In3ScS6 in R3, no. 146 was studied in r²SCAN, where its static dielectric constant equals 19.9.
Within HSE06, Mg2SeS in Pna21 is found to have a static dielectric constant of 6.6.
Within r2SCAN0, Al4CdO7 in C2/c, no. 15 is found to have a static dielectric constant of 8.9.
Within r²SCAN, Nb2Ca3O8 in I41/a, no. 88 is found to have a static dielectric constant of 20.3. Experiment gives Nb2Ca3O8 (phase not stated) a static permittivity of 41 (ceramic, at 8.6 GHz).
FeLi4Si2O7 in Cc, no. 9 was studied in r2SCAN+U, with HSE06's ε∞, where its static dielectric constant equals 6.9.
GeSiSe3 in P21/c, no. 14 was studied in r2SCAN+D4, where its static dielectric constant equals 12.8.
Within HSEsol, ordered Cd0.2Zn0.8Se in I-4m2, no. 119 is found to have a static dielectric constant of 9.1.
Within r2SCAN0, MgGaF5 in C2221 is found to have a static dielectric constant of 5.9.
Within r2SCAN+U, with HSE06's ε∞, VY3O6 in R-3, no. 148 is found to have a static dielectric constant of 12.3.
Within r²SCAN, AgCuZnGeTe4 in I-4 is found to have a static dielectric constant of 15.0.
triclinic W2La2O9 was studied in r2SCANh, where its static dielectric constant equals 23.6.
Within r2SCAN+U, with HSE06's ε∞, FeTe6O13 in R-3, no. 148 is found to have a static dielectric constant of 28.8.
Within r²SCAN, GaCuGeS4 in I-4, no. 82 is found to have a static dielectric constant of 9.6.
Within r2SCAN+U, with HSE06's ε∞, Ni2V2O7 in P21/c is found to have a static dielectric constant of 8.4.
Within r2SCANh, huntite-type YGa3(BO3)4 in R32 is found to have a static dielectric constant of 13.3.
Within r2SCANh, Zn2GeSiP4 in I-4 is found to have a static dielectric constant of 11.1.